Computed values

Formula, Symmetry, Case, Theory, Remark, Result
gas-phase dissociation Ru(acac)(cod)⁻ → Ru(cod)⁻ + acac, -, "acac: acetylacetonato, cod: 1,5-cyclooctadiene", ωB97M-V//ωB97X-D3(BJ), not checked against measurements, dissociation energy at 0 K 5.31 eV
diamond cubic Si, Fd-3m, "Al on Si's site next to Au on Si's site, charge +1, spin 1/2, about Cs symmetry, nucleus: Al with 3 Si at 2.42 to 2.44 Å and 1 Au at 2.56 Å, part of the defect, 3.98 Å from the atom with the most spin", HSE06, the isotropic part lacks core polarization, isotropic ²⁷Al hyperfine coupling a -11.8 MHz; axial ²⁷Al hyperfine coupling b (A∥ = a + 2b) 1.70 MHz
molybdenum disilicide (MoSi2), I4/mmm, Ni_Mo, optB86b-vdW on r2SCAN geometries, not checked against measurements; may not be converged with the cell's size, solution energy (against bulk Ni and bulk Mo) 2.07 eV
Al(NEt2)3 adsorbed on α-cristobalite SiO2(101) with 4.9 single silanols per nm², -, "molecular adsorbate, areal density 0.61 nm⁻²", RPBE-D3//r2SCAN+rVV10, "the same calculation in r2SCAN+rVV10 missed its lab check; counts from the monomer, though the vapour can be largely dimers; at best metastable, as a reacted form is lower in r2SCAN+rVV10", adsorption energy (negative if bound) -1.25 eV
the reaction Mo(CH3C(CH2)(CH3)N)((CH3)3CN)* → Mo((CH3)3CN)* + CH3C(CH2)(CH3)N* on Mo(321), -, -, harmonic transition-state theory on rev-vdW-DF2, this method missed its lab check on barriers, "log10 of the forward rate constant in s⁻¹ (200 °C) -2.2; log10 of the forward rate constant in s⁻¹ (300 °C) 0.4; log10 of the forward rate constant in s⁻¹ (400 °C) 2.3; log10 of the backward rate constant in s⁻¹ (300 °C, per site at unit coverages) 2.5"
4H-silicon carbide, P6_3mc, "Cl_C, 4H, hex. C site, net charge +3, 1E+20 defects/cc, excl. free-carrier scattering, orientation avg.", HSE06 (partly with r2SCAN force constants) + T-matrix and Boltzmann transport, "the same calculation in r2SCAN missed its lab check on dopants that give free carriers; the defect's scattering is probably a little low; from a small supercell, whose images affect the defect strongly", lattice thermal conductivity at 200 K 429 W/(m K); lattice thermal conductivity at 400 K 169 W/(m K); lattice thermal conductivity at 600 K 112 W/(m K)
gas-phase reaction TeCl2 → TeCl + Cl, -, -, PBE0-D3(BJ), spin-orbit coupling is treated only roughly, bond dissociation enthalpy at 298 K 252.2 kJ/mol; reaction entropy at 298 K and 1 bar 114 J/(mol K)
free-standing monolayer SnSe (puckered), -, -, dielectric-dependent range-separated hybrid r2SCAN, -, theoretical band gap 2.19 eV
V5Si3, I4/mcm, r2SCAN structure, LAK, -, mean Fermi velocity 2.32 ×10⁵ m/s
HfZrO4, P-1, "Ga on Zr's site, an ordered alloy", HSE06, a further charge may be stable; not checked against measurements, highest stable charge 1 e
gas-phase dissociative electron attachment e⁻ + MoO2(OMe) → MoO(OMe) + O⁻, -, -, B2GP-PLYP-D3(BJ)//ωB97X-D3(BJ), not checked against measurements, thermochemical threshold energy at 0 K 5.17 eV
nickel disilicide (NiSi2), Fm-3m, "free-standing 0.62 nm thick (111) film, 6 atomic layers, Si termination top and bottom, bulk-truncated d_12(Si–Ni) = 0.78 Å, ordered O adatoms (8 nm⁻²) on the top face only, 300 K, I ∥ [1-21]", PBEsol on rescaled r2SCAN geometries, not checked against measurements; for the clean film: a slightly lower magnetic state may exist, ratio to the clean film's ballistic conductance (along the same crystal direction) 0.614
Ti5 cluster adsorbed on clean TaC(100), -, "putative global minimum, unreacted with the surface", PBEsol, the same calculation in r2SCAN+rVV10 missed its lab check, binding energy per atom against isolated adatoms (positive if bound) 0.99 eV; energy to detach one atom as an isolated adatom 0.85 eV; energy per atom relative to the bulk metal 0.50 eV; binding energy per atom against free atoms (positive if bound) 5.32 eV; energy to split into adsorbed clusters of 3 and 2 atoms 1.72 eV
Ru2Al3, I4/mmm, "Cl on Al's site, the 2a Al site", r2SCAN, -, relaxation volume (245-site supercell) 5.8 Å³; distance from the defect atom to the nearest Ru atom 2.32 Å; displacement of the Cl defect atom from the center of its site 0.61 Å; Bader charge of the Cl defect atom -0.58 e
C15 Ni2Y, -, r2SCAN lattice parameters and atomic positions, LAK, -, product ρλ of resistivity and mean free path (constant mean free path) 22.1 ×10⁻¹⁶ Ω m²
gas-phase dissociative electron attachment e⁻ + RuCpEt → RuCp⁻ + C2H5, -, -, B2GP-PLYP-D3(BJ)//ωB97X-D3(BJ), not checked against measurements; a ground state's spin is unsure, thermochemical threshold energy at 0 K 2.81 eV